Simulation summary

When layered hexagonal Zn₀.₆₇Mg₀.₃₃O with Sc donors on 4.17% of the cation sublattice and compensating metal-site vacancies on 2.08% of it, flat layers imposed (σ = 0, single SQS configuration, Zn₂₉Mg₁₆Sc₂O₄₈) is calculated with r2SCAN+rVV10, the effective coordination number of Zn is 4.6, the average bond length of Zn is 2.037 Å, the effective coordination number of Mg is 4.8, the average bond length of Mg is 2.026 Å, the effective coordination number of Sc is 4.7 and the average bond length of Sc is 2.042 Å. We ran r2SCAN+rVV10 on layered hexagonal Zn₀.₆₇Mg₀.₃₃O with Sc donors on 8.33% of the cation sublattice and compensating metal-site vacancies on 4.17% of it, flat layers imposed (σ = 0, single SQS configuration, Zn₂₆Mg₁₆Sc₄O₄₈) and found that its effective coordination number of Zn is 4.6, its average bond length of Zn is 2.034 Å, its effective coordination number of Mg is 4.6, its average bond length of Mg is 2.022 Å, its effective coordination number of Sc is 4.6 and its average bond length of Sc is 2.031 Å. We ran r2SCAN+rVV10 on Na-doped Zn₀.₆₇Mg₀.₃₃O in the planar-constrained layered hexagonal phase (8.33% cation substitution, compensating vacancies at 4.17% of O sites) (σ = 0, single SQS configuration, Zn₂₈Mg₁₆Na₄O₄₆) and found that its effective coordination number of Zn is 4.5, its average bond length of Zn is 2.034 Å, its effective coordination number of Mg is 4.6, its average bond length of Mg is 2.022 Å, its effective coordination number of Na is 3.8 and its average bond length of Na is 2.170 Å.